Calculated properties

Crystal, Symmetry, expt., Method, Remark, Result
ScY on amorphous SiO2, -, -, r²SCAN with HSE06 band edges, a learned potential made the glass; doubtful, barrier height ΦBp 5.94 eV
gallium arsenide/Al0.375Ga0.625As0.75P0.25 interface (substrate: GaAs(001)), -, -, HSE06+SOC, -, CBO (Al0.375Ga0.625As0.75P0.25 − GaAs) 0.281 eV; VBO (GaAs − Al0.375Ga0.625As0.75P0.25) 0.293 eV; calculated Eg(GaAs) 1.30 eV; calculated Eg(Al0.375Ga0.625As0.75P0.25) 1.88 eV
Al3Sc(111) on AlF3(01−12) (rhombohedral trifluoride structure), -, -, r²SCAN+rVV10, this method failed a lab check: a work of adhesion's change between two substrates, work of separation W_sep 0.580 J/m2; interfacial work of adhesion (bounded above by 2γ of the metal) 0.579 J/m2; wetting angle 128 deg
YPt3(110) (Pm-3m)/barium metaplumbate (001) (Imma) junction, -, -, r²SCAN+rVV10, this method failed a lab check: work of separation, work of separation W_sep 3.03 J/m2
SrHg(110) (Pm-3m)/nickel disilicide (110) (Fm-3m) junction, -, -, r²SCAN+rVV10, -, work of separation W_sep 2.21 J/m2; d_min (film–substrate) 2.85 angstrom; Φ(SrHg) − Φ(NiSi2) -1.72 eV
P63/mmc Re(0001) on F-43m VFeSb(110), -, -, r²SCAN+rVV10, this method failed a lab check: work of separation, work of separation W_sep 4.38 J/m2
Pca21 ZrO2(100) on I4/mmm Ba2ZrS4(001), -, -, r²SCAN+rVV10 with HSE06 band edges, -, VBO (ZrO2 − Ba2ZrS4) -2.02 eV; CBO (ZrO2 − Ba2ZrS4) 2.12 eV
Al5C3N(0001) (P63/mmc)/nickel phosphorus trisulfide (001) (C2/m) interface, -, -, r²SCAN+rVV10 with HSE06 band edges, -, VBO (Al5C3N − NiPS3) 1.50 eV; CBO (Al5C3N − NiPS3) 0.803 eV
Im-3m K(100) on Im-3m Na(100), -, -, r²SCAN+rVV10, -, work of separation W_sep 0.280 J/m2; d_min (film–substrate) 3.62 angstrom; Φ(K) − Φ(Na) -0.460 eV
zinc thiogallate (100) (I-4)/strontium tungstate (001) (I41/a) interface, -, -, r²SCAN+rVV10 with HSE06 band edges, -, VBO (ZnGa2S4 − SrWO4) 1.72 eV; CBO (ZnGa2S4 − SrWO4) -0.660 eV
cadmium selenide (110) (F-43m)/boron oxide (01-11) (P3121) junction, -, -, r²SCAN+rVV10, -, work of separation W_sep 0.200 J/m2; d_min (film–substrate) 2.71 angstrom; interface dipole 0.166 eV
Pd6Cu3Sn, P21/m, -, r2SCAN, -, modulus of rigidity (G) 40 GPa; Young's modulus of elasticity 111 GPa
"indium(101) (I4/mmm)/PrPt2(100) (Fd-3m) junction, fit 2", -, -, r²SCAN+rVV10, -, work of separation W_sep 2.31 J/m2; d_min (film–substrate) 2.68 angstrom; Φ(In) − Φ(PrPt2) -0.260 eV
titanium aluminide (001) (P4/mmm)/silver indium oxide (01-12) (R-3m) interface, -, -, r²SCAN+rVV10 with HSE06 band edges, this method failed a lab check: a barrier's change between two metals on one substrate, barrier height ΦBn -0.508 eV; barrier height ΦBp 2.13 eV
"P42/mnm TaO2(101) on P63/mmc Nb2AlC(0001), fit 2", -, -, r²SCAN+rVV10, -, work of separation W_sep 3.33 J/m2; d_min (film–substrate) 2.12 angstrom; Φ(TaO2) − Φ(Nb2AlC) -0.937 eV
aluminum(111) (Fm-3m)/CaCd2As2(0001) (P-3m1) junction, -, -, r²SCAN+rVV10, -, d_min (film–substrate) 2.58 angstrom; interface dipole 0.0383 eV
I-42d ZnSnSb2(110) on F-43m InSb(110), -, -, r²SCAN+rVV10, -, work of separation W_sep 1.17 J/m2; d_min (film–substrate) 2.62 angstrom; interface dipole 0.163 eV
barium hydride bromide (001) (P4/nmm)/indium arsenide (110) (F-43m) interface, -, -, r²SCAN+rVV10 with HSE06 band edges, -, VBO (BaHBr − InAs) -1.31 eV; CBO (BaHBr − InAs) 2.48 eV
copper disulfide (100) (Pa-3)/cobalt(II) oxide (100) (Fm-3m) junction, -, -, r²SCAN+rVV10, this method failed a lab check: work of separation, work of separation W_sep 1.10 J/m2
tantalum disulfide (0001) (P63/mmc)/Ba3In2O6(001) (I4/mmm) junction, -, -, r²SCAN+rVV10, -, d_min (film–substrate) 3.32 angstrom; interface dipole 1.63 eV
I4/mcm CuAl2(101) on P42/mnm Bi2MgO6(100), -, -, r²SCAN+rVV10, this method failed a lab check: work of separation, work of separation W_sep 4.52 J/m2
Mg2Nb2O7/4H-SiC gate stack, -, -, r2SCAN, a learned potential made the glass, density of the insulating layer 3.90 g/cm^3; ion-clamped dielectric constant of the insulator 3.60
Fm-3m CoSi2(111) on I4/mcm Zr2Si(101), -, -, r²SCAN+rVV10, -, work of separation W_sep 3.55 J/m2; d_min (film–substrate) 2.40 angstrom; Φ(CoSi2) − Φ(Zr2Si) 1.89 eV
MgO2H2(0001) (P-3m1)/alumina(0001) (R-3c) junction, -, -, r²SCAN+rVV10, -, work of separation W_sep 1.23 J/m2; d_min (film–substrate) 1.68 angstrom; interface dipole -3.93 eV
rutile-structured silica(110) covered by lead(111), -, "Pb on SiO2: work of adhesion = 0.218 J/m² (1198 K, liquid metal, in Ar, sessile drop)", r²SCAN+rVV10, this method failed a lab check: a work of adhesion's change between two substrates, work of separation W_sep 0.450 J/m2; interfacial work of adhesion (bounded above by 2γ of the metal) 0.446 J/m2; wetting angle 92.4 deg
tetragonal zirconia-structured hafnium oxide (101) covered by zinc(0001), -, -, r²SCAN+rVV10, this method failed a lab check: a work of adhesion's change between two substrates, work of separation W_sep 0.590 J/m2; interfacial work of adhesion (bounded above by 2γ of the metal) 0.587 J/m2
carbon(100) (Fd-3m)/zirconia(001) (P42/nmc) junction, -, -, r²SCAN+rVV10, -, work of separation W_sep 2.91 J/m2; d_min (film–substrate) 1.42 angstrom; interface dipole 1.27 eV
PtTeSe on WSi2N4, -, -, r²SCAN+rVV10 with HSE06 band edges, -, CBO (PtTeSe − WSi2N4) -1.51 eV
iridium(110) (Fm-3m)/Cu2SiSe3(010) (Cc) junction, -, -, r²SCAN+rVV10, this method failed a lab check: work of separation, work of separation W_sep 3.13 J/m2
indium(101) (I4/mmm)/RbYS2(10-14) (R-3m) interface, -, -, r²SCAN+rVV10 with HSE06 band edges, this method failed a lab check: a barrier's change between two metals on one substrate, barrier height ΦBn 0.837 eV; barrier height ΦBp 2.38 eV
Ti3InN(111) (Pm-3m)/bismuth tantalate (010) (Pnna) junction, -, -, r²SCAN+rVV10, this method failed a lab check: work of separation, work of separation W_sep 2.08 J/m2
Im-3m Nb(100) on Pmc21 ScAlN2(010) [wurtzite (10-10)], -, -, r²SCAN+rVV10, -, d_min (film–substrate) 2.08 angstrom; interface dipole 1.67 eV